First-principles data

Crystal & Case & Theory & Remark & ΔΔE_ads vs. clean surface (positive = weaker binding) [eV] \\
\hline
CH$_3$OH on acac-precovered Ir(211) (1.6 acac/nm²) & 1.82 nm² cell, acac: acetylacetonate & rev-vdW-DF2 & this method missed its lab check on clean surfaces; the layer has a lower arrangement that the search missed; the search may have missed a lower arrangement of the layer; the clean surface's cell may differ in width & -0.17 \\
Al(ads) on Ru(0001) predosed with Al to 13.2 atoms per nm² & in-plane cell area 1.59 nm² & optB88-vdW//rev-vdW-DF2 & the same calculation in rev-vdW-DF2 missed its lab check on clean surfaces; the surface itself rearranges; the search may have missed a lower arrangement of the layer; the clean surface's cell may differ in width & 0.31 \\